Ti substituted for one Si atom in the top plane of the Si-terminated C49-TiSi2(021) surface, axes a < c < b; BEEF-vdW on rescaled rev-vdW-DF2 geometries (remark: the same calculation in rev-vdW-DF2 missed its lab check on pure metals; the real surface would probably be partly covered by its own adatoms; metastable, as the impurity lies lower away from the site); formation energy of substitutional Ti on the Si site (referenced to the elemental solids) 0.71 eV; energy of segregation from the corresponding site 5.4 Å deep to this site (negative if favorable) 0.11 eV